crystal & symmetry & functional & remark & formation enthalpy [eV per atom] & lab value \\
\hline
HfTiGe$_2$ & P4/mmm & DFT (PBEsol) & - & -0.56 & - \\
Zr$_2$TiC$_3$ & I4/mmm & optB88-vdW & doubtful: it includes the strain energy of another functional's geometry & -0.94 & - \\
Rb3LiI4 & Pm-3m & rev-vdW-DF2 & - & -1.64 & - \\
vacancy-ordered double perovskite Cs$_2$SnBr$_6$ & - & PET-OMat-S (machine-learned potential) & - & -1.41 & - \\
La3Cd2Hg & P-3m1 & DFT (PBEsol) & - & -0.39 & - \\
CuAl$_2$ & P$\bar{3}$m1 & PET-OMat-S (machine-learned potential) & - & -0.11 & CuAl2 (I4/mcm): formation enthalpy = -9.75 kcal/mol, or -0.141 eV/atom (298 K) \\
Ta$_2$NbRu$_3$ & P4/mmm & DFT (PBEsol) & - & -0.27 & - \\
TaNb & Pm$\bar{3}$m & DFT (PBE) & - & 0.00 & - \\